FeAl (space group Pm-3m), (110) surface, 8.2 Å film by PBEsol (remark: doubtful: it includes the strain energy of another functional's geometry) → E_surf 2.3 J m-2